* individual Co atom on an uncovered AlN(10-10) substrate, adsorbed without reacting with the surface: DFT (PBEsol) (remark: the same calculation in r2SCAN+rVV10 missed its lab check) binding energy against the free atom (positive if bound) 3.31 eV
* single Ag adatom on hydroxylated monoclinic HfO2(-111), with 2.3 terminal OH and 2.3 bridging OH per nm², adsorbed without reacting with the surface: r2SCAN+rVV10 (remark: this method missed its lab check) binding energy against the free atom (positive if bound) 0.87 eV
* individual Ta atom on an uncovered RuAl(110) substrate, adsorbed without reacting with the surface: DFT (PBEsol) (remark: the same calculation in r2SCAN+rVV10 missed its lab check) binding energy against the free atom (positive if bound) 8.25 eV
* a single In adatom on monolayer MoSe2, unreacted with the surface: HSE06+D3(BJ)//r2SCAN+rVV10 (remark: the same calculation in r2SCAN+rVV10 missed its lab check) binding energy against the free atom (positive if bound) 1.52 eV
* a single Zn adatom on bare InP(110), unreacted with the surface: DFT (PBEsol) (remark: the same calculation in r2SCAN+rVV10 missed its lab check; the intact adatom is only metastable) binding energy against the free atom (positive if bound) 1.01 eV